{"formula": "GeTcO4", "sg": "Cmmm", "xc": "r2SCAN meta-GGA", "average sound velocity vm [km/s]": 4.59, "longitudinal sound velocity along the fastest direction [km/s]": 9.59, "minimum sound velocity over all directions [km/s]": 2.56, "polycrystalline specific acoustic impedance ρv_L [MRayl]": 50.5, "Cahill minimum thermal conductivity κ_min at 300 K [W m⁻¹ K⁻¹]": 1.45}
{"formula": "Y2Ge3N4", "sg": "P222_1", "xc": "r2SCAN meta-GGA", "mean atomic volume [Å³/atom]": 14.9}
{"formula": "cubic perovskite SrCuO3", "case": "double counting: following, bands: pbesol, kelvin: 600", "xc": "PBEsol+DMFT at 600 K, paramagnetic", "DMFT gap in the paramagnetic phase [eV]": 0.0, "mass enhancement m*/m from DFT+DMFT": 1.06, "electronic specific heat coefficient γ per formula unit from dynamical mean-field theory [mJ/(mol K²)]": 2.6, "largest dynamically screened local magnetic moment along a single axis in the paramagnetic phase (DMFT) [Bohr magnetons]": 0.05, "maximum DMFT instantaneous local moment √⟨m_z²⟩ [Bohr magnetons]": 0.90}
{"formula": "PrH3", "sg": "C2/m", "case": "(20-1) surface", "xc": "DFT (PBEsol)", "surface energy [J/m^2]": 1.04}
{"formula": "NaF3", "sg": "R-3m", "case": "(01-12) slab", "xc": "r2SCAN meta-GGA", "surface energy [J/m^2]": 0.17}
{"formula": "Ag2CuPO4", "sg": "P2_1", "xc": "r2SCAN+rVV10", "ρ_calc [g/cm^3]": 6.52, "energy relative to competing phases [meV per atom]": 12, "cohesion energy [eV atom⁻¹]": 4.51, "DOS at EF [per eV per atom]": 0.27}
{"formula": "LaTa5N4", "sg": "Cmcm", "xc": "r2SCAN meta-GGA", "mean atomic volume [Å³/atom]": 13.8}
{"formula": "Sr2InGaO5", "sg": "Pnma", "xc": "r2SCAN meta-GGA", "mean atomic volume [Å³/atom]": 14.6}
{"formula": "Mg2Cr3VTe8", "sg": "R-3m", "xc": "HSE06 hybrid DFT", "theoretical Eg [eV]": 0.00}
{"formula": "Co5Ni2In11", "sg": "P1", "xc": "DFT-LDA", "ρ_calc [g/cm^3]": 9.18, "energy relative to competing phases [meV per atom]": 59, "DOS at EF [per eV per atom]": 0.72}
{"formula": "Fe2Ru3Al", "sg": "P4/mmm", "xc": "r2SCAN meta-GGA", "E_form [eV atom⁻¹]": -0.22}
{"formula": "BaIn2BiSb", "sg": "P2/m", "xc": "G0W0@HSE06 with spin-orbit coupling", "signed inversion gap at the G0W0 level (negative when bands are inverted) [eV]": 0.15, "class margin from G₀W₀ quasiparticle energies [eV]": 0.15, "lasting inversion energy E_inv at the G_0W_0 level [eV]": 0.15}